[DFT (r2SCAN)] BiRhSb (space group P21/c): Rh 4d PDOS per atom integrated over occupied states = 8.4, centre of gravity of the occupied Rh 4d states with respect to the Fermi energy = -2.83 eV, Bi 6s PDOS per atom integrated over occupied states = 1.8, centre of gravity of the occupied Bi 6s states with respect to the Fermi energy = -11.06 eV, Bi 6p PDOS per atom integrated over occupied states = 3.1, centre of gravity of the occupied Bi 6p states with respect to the Fermi energy = -2.97 eV
[r2SCAN+U] Bi2NiSbO8 (space group Cmmm): magnitude of the Ni quadrupole coupling constant = 23.9 MHz, Ni NQR frequency ν_NQR (highest line) = 12.2 MHz, V_zz(Sb) = -7.74 ×10²¹ V/m², EFG asymmetry (Sb) = 0.35, magnitude of the Sb quadrupole coupling constant = 102 MHz, Sb NQR frequency ν_NQR (highest line) = 29.8 MHz
[DFT (r2SCAN)] Al6GaZn2 (space group C2/m): average volume per atom = 16.4 A^3/atom
[DFT (r2SCAN)] Zn2Ga9Al (space group P4/mmm): V_zz(Zn) = -3.21 ×10²¹ V/m², EFG asymmetry (Zn) = 0.00, magnitude of the Zn quadrupole coupling constant = 9.47 MHz, Zn NQR frequency ν_NQR (highest line) = 2.84 MHz, V_zz(Al) = -1.12 ×10²¹ V/m², EFG asymmetry (Al) = 0.00
[r2SCAN+rVV10] Al2Sr3Sb4 (space group C2/m): mean Bader basin volume V_Bader of Sr = 21.4 Å³, mean Bader basin volume V_Bader of Al = 11.7 Å³, mean Bader basin volume V_Bader of Sb = 49.3 Å³
[DFT (r2SCAN)] Ga2AgPd3 (space group P4/mmm): incompressibility = 146 GPa
[r2SCAN+U shifted to the HSE06 gap] MnPb5Sb2O11 (space group Cmcm): refractive index n_a at 589 nm = 2.36, refractive index along the b axis at 589 nm = 2.41, refractive index along the c axis at 589 nm = 2.40
[hybrid DFT (HSE06)] CoSr2BaF8 (space group P2/m): theoretical minimum vertical gap between the valence and conduction bands = 5.54 eV
[hybrid DFT (HSE06)] Mg2K2SbP (space group P4mm): theoretical energy band gap = 1.87 eV
[r2SCAN with spin–orbit coupling] Nb2Mg2O7 (space group P-1): hole-band spin splitting = 0.00 meV, spin-splitting coefficient α_VB = 0.00 eV Å, conduction band spin-splitting energy = 0.00 meV, conduction-band spin-splitting coefficient α = 0.00 eV Å
[r2SCAN+U] Ca2VF8 (space group C2/m): band gap pressure coefficient = -6.1 meV/GPa, theoretical dE_g/d ln V = 0.46 eV, theoretical slope of the minimum direct gap vs. ln(V/V_0) = 0.44 eV, d ln μ/d ln V of the magnetic moment μ = 0.08, hydrostatic bulk modulus = 74.8 GPa
[DFT (r2SCAN)] MnMgN2 (space group R-3m): Mn 3d PDOS per atom integrated over occupied states = 5.0, occupied Mn 3d band centre relative to the VBM = -3.51 eV, N 2p PDOS per atom integrated over occupied states = 4.5, occupied N 2p band centre relative to the VBM = -3.42 eV
[DFT (r2SCAN)] Au3Al2 (space group Pnma): unscreened Drude plasma energy = 4.23 eV, lowest of the three principal unscreened plasma energies = 3.74 eV, −ε′/ε″ (633 nm) = 0.48, solar absorptance of an opaque sample = 32 %, VLT (10 nm film) = 16 %, width of the hyperbolic region = 0.00 eV
[DFT (r2SCAN)] InPt9Hf2 (space group P4/mmm): unscreened Drude plasma energy = 2.86 eV, lowest of the three principal unscreened plasma energies = 2.54 eV, lowest bulk plasmon energy = 20.97 eV, solar absorptance of an opaque sample = 43 %, VLT (10 nm film) = 11 %, width of the hyperbolic region = 0.00 eV
[DFT (r2SCAN)] AuPt8B5 (space group C2/m): absorptive part of the interband relative permittivity at 0.5 eV = 80, absorptive part of the interband relative permittivity at 0.75 eV = 40, absorptive part of the interband relative permittivity at 1 eV = 27, absorptive part of the interband relative permittivity at 1.25 eV = 27, absorptive part of the interband relative permittivity at 1.5 eV = 26, absorptive part of the interband relative permittivity at 2 eV = 19
[r2SCAN+rVV10] C14H10ClN3S (space group P-1): E(VB) − E(VB−1) = 0.06 eV
[r2SCAN+rVV10] SbNH3F6 (space group C2/c): [10−1] hole mass = 20 m₀, m*_h (21° off [101]) = 29 m₀, hole effective mass along [010] = 30 m₀
[DFT (r2SCAN)] Ga2Rh4Sc3 (space group P-3m1): volume-normalized absorption cross section of a small nanosphere in water (400–700 nm) = 13 μm²/μm³, volume-normalized absorption cross section of a small nanosphere in water (700–1350 nm) = 4.6 μm²/μm³
[DFT (r2SCAN)] CuIr2B (space group Cmcm): real part of the dielectric function at 633 nm = 3.0, ε″(633 nm) = 19
[DFT (r2SCAN)] Rh2NiFe (space group P4/mmm): plasma frequency = 6.06 eV, Fermi velocity v_F (rms) = 4.34 ×10⁵ m/s, ρλ = 6.90 ×10⁻¹⁶ Ω m², ħω_p,min = 5.71 eV, largest principal value of ω_p = 6.23 eV, product of bulk resistivity and mean free path (ρ_0λ) along the optimal axis = 6.55 ×10⁻¹⁶ Ω m²
[DFT (r2SCAN)] V2MnLi2S6 (space group C2/m): magnetization M = 0.64 Bohr magnetons per atom
[DFT (r2SCAN)] Fe8Ta3Mg (space group P3m1): μ_0M_s = 1.11 T, electron spin polarisation at ε_F = 19 %
[DFT (r2SCAN)] DyB2C2 (space group P4/mbm): Dy 5d PDOS per atom integrated over occupied states = 1.8, centre of gravity of the occupied Dy 5d states with respect to the Fermi energy = -4.77 eV, B 2p PDOS per atom integrated over occupied states = 2.3, C 2p PDOS per atom integrated over occupied states = 3.4, centre of gravity of the occupied C 2p states with respect to the Fermi energy = -5.59 eV
[r2SCAN+rVV10] MnCuP2Se6 (space group C2): plasma frequency = 1.28 eV, Fermi velocity v_F (rms) = 2.13 ×10⁵ m/s, ρλ = 68.1 ×10⁻¹⁶ Ω m², ħω_p,min = 1.03 eV, largest principal value of ω_p = 1.50 eV, product of bulk resistivity and mean free path (ρ_0λ) along the optimal axis = 55.7 ×10⁻¹⁶ Ω m²
[r2SCAN+U] AlMnGeO5 (space group Pnnm): mean net atomic charge of Mn from Bader analysis = 1.86 e, mean net atomic charge of Al from Bader analysis = 2.59 e, mean net atomic charge of Ge from Bader analysis = 2.52 e, mean net atomic charge of O from Bader analysis = -1.39 e
[DFT (r2SCAN)] OsLa2O5 (space group I4/m): splitting between the top valence band and the next same-spin band = 0.77 eV
[DFT (r2SCAN)] AlPd4Ti3 (space group Pmma): theoretical energy band gap = 0.00 eV
[DFT (r2SCAN)] Ca2MgSn (space group Fm-3m): average volume per atom = 28.4 A^3/atom
[r2SCAN+U] TaFeLaCaO6 (space group Pc): mean Fe spin magnetic moment including the spin polarization it induces = 4 Bohr magnetons
[r2SCAN+rVV10 shifted to the HSE06 gap] C18H32CdN6O8 (space group C2): threshold energy for direct absorption of 1 per micrometer = 6.32 eV, theoretical absorption threshold measured from the band-gap energy = 0.04 eV, threshold energy for direct absorption of 10 per micrometer = 6.55 eV, coefficient of direct absorption for 589 nm light = 0.00 per μm, η_max of an ideal 0.5 μm thick solar cell (direct transitions only) = 0.0 %
[r2SCAN+rVV10] PaInKCl6 (space group P-31c): μ_0M_s = 0.039 T
[DFT (r2SCAN)] MgTlCsBr6 (space group P312): E_g (r2SCAN, no SOC) = 2.15 eV